Calculated properties

zinc-blende MgTe (uniaxial [001] strain of +2%) was studied in LAK, where its energy relative to the unstrained cell equals 1.137 meV/atom and its uniaxial stress, positive in tension equals 0.543 GPa.

ZrAl3-type Pd3In (I4/mmm, #139) (under biaxial strain of +2% in the (100) plane) was studied in PET-MAD-S 1.6 (machine-learned potential), where its energy relative to the unstrained cell equals 5.814 meV/atom and its mean in-plane stress, positive in tension equals 2.710 GPa.

Na3H2At (I4/mmm, #139) (under biaxial strain of +2% in the (001) plane) was studied in r2SCAN+rVV10, where its energy relative to the unstrained cell equals 3.327 meV/atom and its mean in-plane stress, positive in tension equals 1.188 GPa.

Within r2SCAN meta-GGA, wurtzite ZnSe (+5.4% shear, axes [11-20] and [1-100]) is found to have an energy relative to the unstrained cell of 6.113 meV/atom and a shear stress of 1.534 GPa.

Within Stillinger-Weber (force field), CdHgS2 (P3m1, #156) (under biaxial strain of -1.2% in the (0001) plane) is found to have an energy relative to the unstrained cell of 2.892 meV/atom and a mean in-plane stress, positive in tension of -1.565 GPa.

Within PET-OMat-S (machine-learned potential), RbLiCl2 (P4/nmm, #129) (uniaxial [001] strain of +2.4%) is found to have an energy relative to the unstrained cell of 1.503 meV/atom and a uniaxial stress, positive in tension of 0.700 GPa.

In4P2AsSb (P3m1) (-3% biaxial strain in the (0001) plane) was studied in vdW-DF2, where its energy relative to the unstrained cell equals 16.74 meV/atom and its mean in-plane stress, positive in tension equals -2.892 GPa.

Within GFN1-xTB (tight binding), rock-salt PbTe (Fm-3m) (+2.4% uniaxial strain along [111]) is found to have an energy relative to the unstrained cell of 2.270 meV/atom and a uniaxial stress, positive in tension of 0.976 GPa.

Within CHGNet 0.3.0 (machine-learned potential), Ta2O5 (Cmmm, #65) (+1.5% shear, axes [001] and [100]) is found to have an energy relative to the unstrained cell of 0.459 meV/atom and a shear stress of 0.694 GPa.

Within r2SCAN meta-GGA, Hf2NbV5S12 (P1) (+2.4% biaxial strain in the (001) plane) is found to have an energy relative to the unstrained cell of 8.763 meV/atom and a mean in-plane stress, positive in tension of 2.774 GPa.

Within DFT (PBEsol), CdZn7Se2Te6 (Pmm2) (+1.6% biaxial strain in the (010) plane) is found to have an energy relative to the unstrained cell of 4.092 meV/atom and a mean in-plane stress, positive in tension of 1.492 GPa.

Within WC, SnSi6C (Pm) (-1.5% biaxial strain in the (100) plane) is found to have an energy relative to the unstrained cell of 6.087 meV/atom and a mean in-plane stress, positive in tension of -3.590 GPa.

BaSnF6 (R-3m, #166) (uniaxial [11-20] strain of -1%) was studied in r2SCAN meta-GGA, where its energy relative to the unstrained cell equals 0.357 meV/atom and its uniaxial stress, positive in tension equals -0.745 GPa.

ScNbCo4 (F-43m, #216) (under biaxial strain of +2% in the (110) plane) was studied in PET-OMat-S (machine-learned potential), where its energy relative to the unstrained cell equals 8.812 meV/atom and its mean in-plane stress, positive in tension equals 5.097 GPa.

Within r2SCAN meta-GGA, NaGaO2 (I-42d, #122) (-3% equibiaxial strain in (100), other strain components zero) is found to have an energy relative to the unstrained cell of 13.91 meV/atom and a mean in-plane stress, positive in tension of -6.167 GPa.

CdAs2 (I4122, #98) (under biaxial strain of -1.5% in the (110) plane) was studied in DFT (PBEsol), where its energy relative to the unstrained cell equals 4.065 meV/atom and its mean in-plane stress, positive in tension equals -1.672 GPa.